Simulation summary

Crystal	Symmetry	Case	Method	Bader charge of Y (ground state) [e]	Change in the Bader charge of Y (from the perfect crystal) [e]
cubic Y2O3	Ia-3	Ca on Y's site, charge -1, on the Y site with 6 O at 2.28 Å, atom: Y with 6 O at 2.22 to 2.36 Å, 3.5 Å from the defect	r2SCAN	2.19	-0.01